Simulation summary

crystal & symmetry & system & theory & remark & result \\
\hline
trigonal Ga5 N6 Y1 & No. 164 & - & PBEsol & doubtful & hole mass (harmonic mean over directions) 0.986 m_e \\
orthorhombic Au1 Co1 Sn8 & No. 21 & - & PBE & - & formation energy -0.06 eV/atom \\
cubic Al1 Nb1 Ru2 & No. 225 & - & optB88-vdW & - & density of states within about 0.2 eV of the Fermi level 0.071 states/eV per atom; shear modulus (Hill average) 114.5 GPa; Young's modulus (Hill average) 295.0 GPa; elastic constant C11 399.2 GPa; elastic constant C12 148.2 GPa; elastic constant C44 107.8 GPa \\
CaMg2As2 & P-3m1 & +1.6% biaxial strain in the (0001) plane, other dimensions held & HSE06@PBE & - & computed smallest direct gap 2.161 eV \\